Computed values

Task: estimate the HSE06 at r2SCAN's lattice result for the Cr_i-C_Si complex in silicon-I (charge 0, Cs symmetry, local vibrational mode: the 2nd highest of 2 found about its light atoms) (remark: further local modes may be missing).
Answer: vibrational wavenumber in the harmonic approximation using a cell with 64 sites and a single k point 664 cm⁻¹

Task: estimate the DFT (r2SCAN) result for the P_Si-B_Si complex in beta-silicon nitride (charge 0, C1 symmetry, local vibrational mode: the 6th highest of 6, in a phonon gap) (remark: its lab check passed, but had no case like this; may lie within the host's longitudinal optical band).
Answer: harmonic wavenumber 755 cm⁻¹ and harmonic wavenumber ν̃ after ¹¹B → ¹⁰B isotope substitution of the defect boron atom 764 cm⁻¹